A15 Zr₃Hg (r2SCAN structure) was studied in r2SCAN+SOC + Boltzmann transport with a constant relaxation time (remark: the same calculation in r2SCAN missed its lab check on Hall coefficients for a constant mean free path), where its low-field ordinary Hall constant at 295 K (positive if hole-like) equals 0.578 ×10⁻¹⁰ m³/C.
Ni3Te2 (P21/m) (r2SCAN structure, axes b < a < c) was studied in PBEsol + Boltzmann transport with a constant relaxation time (remark: the same calculation in r2SCAN missed its lab check on Hall coefficients for a constant mean free path; a component's sign depends on the scattering that is assumed), where its direction-averaged ordinary low-field Hall coefficient RH at 295 K (negative for electrons) equals 1.90 ×10⁻¹⁰ m³/C.
Y2Ni3Si5 (Ibam) (r2SCAN structure, axes c < a < b) was studied in HSE06 + Boltzmann transport with a constant relaxation time (remark: the same calculation in r2SCAN missed its lab check on Hall coefficients for a constant mean free path), where its ordinary Hall effect (OHE) coefficient in a weak a-axis magnetic field at 295 K (negative for electrons) equals 5.27 ×10⁻¹⁰ m³/C, its 295 K ordinary Hall coeff. (low field, B along b, − for electrons, + for holes) equals 8.02 ×10⁻¹⁰ m³/C, its ordinary weak-field Hall coefficient at 295 K with the field along the c axis (negative for electron-like carriers) equals 14.9 ×10⁻¹⁰ m³/C and its direction-averaged ordinary low-field Hall coefficient RH at 295 K (negative for electrons) equals 9.41 ×10⁻¹⁰ m³/C.
β1-divanadium hydride (r2SCAN structure, axes b < a < c) was studied in PBEsol + Boltzmann transport with a constant relaxation time (remark: the same calculation in r2SCAN missed its lab check on Hall coefficients for a constant mean free path; the lattice has imaginary phonons at 295 K in one or more functionals), where its direction-averaged ordinary low-field Hall coefficient RH at 295 K (negative for electrons) equals 1.53 ×10⁻¹⁰ m³/C.
orthorhombic CaPdPb (Pnma, #62) (r2SCAN structure, axes b < a < c) was studied in r2SCAN+SOC + Boltzmann transport with a constant relaxation time (remark: the same calculation in r2SCAN missed its lab check on Hall coefficients for a constant mean free path), where its ordinary Hall effect (OHE) coefficient in a weak a-axis magnetic field at 295 K (negative for electrons) equals 3.73 ×10⁻¹⁰ m³/C, its 295 K ordinary Hall coeff. (low field, B along b, − for electrons, + for holes) equals -4.84 ×10⁻¹⁰ m³/C, its ordinary weak-field Hall coefficient at 295 K with the field along the c axis (negative for electron-like carriers) equals -4.96 ×10⁻¹⁰ m³/C and its direction-averaged ordinary low-field Hall coefficient RH at 295 K (negative for electrons) equals -2.02 ×10⁻¹⁰ m³/C.
tetragonal ZrCuGeAs (P4/nmm, #129) (r2SCAN structure) was studied in PBEsol + Boltzmann transport with a constant mean free path (remark: the same calculation in r2SCAN missed its lab check; a component's sign depends on the scattering that is assumed; so anisotropic that a polycrystal's value can lie far from the mean), where its ordinary Hall effect (OHE) coefficient in a weak a-axis magnetic field at 295 K (negative for electrons) equals -18.1 ×10⁻¹⁰ m³/C, its ordinary weak-field Hall coefficient at 295 K with the field along the c axis (negative for electron-like carriers) equals -2.67 ×10⁻¹⁰ m³/C and its direction-averaged ordinary low-field Hall coefficient RH at 295 K (negative for electrons) equals -13.0 ×10⁻¹⁰ m³/C.
Within PBEsol + Boltzmann transport with a constant mean free path, MnP-type palladium monosilicide (Pnma, #62) (r2SCAN structure, axes b < a < c) (remark: the same calculation in r2SCAN missed its lab check) is found to have an ordinary Hall effect (OHE) coefficient in a weak a-axis magnetic field at 295 K (negative for electrons) of 0.506 ×10⁻¹⁰ m³/C, a 295 K ordinary Hall coeff. (low field, B along b, − for electrons, + for holes) of -3.58 ×10⁻¹⁰ m³/C, an ordinary weak-field Hall coefficient at 295 K with the field along the c axis (negative for electron-like carriers) of 0.162 ×10⁻¹⁰ m³/C and a direction-averaged ordinary low-field Hall coefficient RH at 295 K (negative for electrons) of -0.970 ×10⁻¹⁰ m³/C.
Within HSE06 + Boltzmann transport with a constant relaxation time, ZrPdSi (Pnma) (r2SCAN structure, axes b < a < c) (remark: the same calculation in r2SCAN missed its lab check on Hall coefficients for a constant mean free path; its Fermi surface is small, so slight doping could change this greatly) is found to have an ordinary Hall effect (OHE) coefficient in a weak a-axis magnetic field at 295 K (negative for electrons) of -160 ×10⁻¹⁰ m³/C, a 295 K ordinary Hall coeff. (low field, B along b, − for electrons, + for holes) of 74.7 ×10⁻¹⁰ m³/C, an ordinary weak-field Hall coefficient at 295 K with the field along the c axis (negative for electron-like carriers) of 17.9 ×10⁻¹⁰ m³/C and a direction-averaged ordinary low-field Hall coefficient RH at 295 K (negative for electrons) of -22.6 ×10⁻¹⁰ m³/C.
cubic YPd₂Sn (Fm-3m, #225) was studied in RPBE + Boltzmann transport with electron-phonon scattering (remark: the same calculation in r2SCAN missed its lab check on Hall coefficients for a constant mean free path; the lattice has imaginary phonons at 295 K in one or more functionals), where its low-field ordinary Hall constant at 295 K (positive if hole-like) equals 6.72 ×10⁻¹⁰ m³/C and its Hall mobility limited by electron-phonon scattering at T = 295 K equals 7.9 cm²/(V s).
C14 ScOs₂ (r2SCAN structure) was studied in r2SCAN + Boltzmann transport with a constant relaxation time (remark: this method missed its lab check on Hall coefficients for a constant mean free path; a component's sign depends on the scattering that is assumed; so anisotropic that a polycrystal's value can lie far from the mean), where its ordinary Hall effect (OHE) coefficient in a weak a-axis magnetic field at 295 K (negative for electrons) equals 0.929 ×10⁻¹⁰ m³/C, its ordinary weak-field Hall coefficient at 295 K with the field along the c axis (negative for electron-like carriers) equals -1.32 ×10⁻¹⁰ m³/C and its direction-averaged ordinary low-field Hall coefficient RH at 295 K (negative for electrons) equals 0.179 ×10⁻¹⁰ m³/C.
Cr3Si-type trimolybdenum silicide (r2SCAN structure) was studied in r2SCAN + Boltzmann transport with a constant mean free path (remark: this method missed its lab check; the mean Hall coefficient's sign depends on the scattering that is assumed; the bands' parts of the mean Hall coefficient nearly cancel, so unequal scattering could change even its sign), where its low-field ordinary Hall constant at 295 K (positive if hole-like) equals -0.616 ×10⁻¹⁰ m³/C.
Within HSE06 + Boltzmann transport with a constant mean free path, L12 YPt₃ (Pm-3m, #221) (r2SCAN structure) (remark: the same calculation in r2SCAN missed its lab check) is found to have a low-field ordinary Hall constant at 295 K (positive if hole-like) of 2.71 ×10⁻¹⁰ m³/C.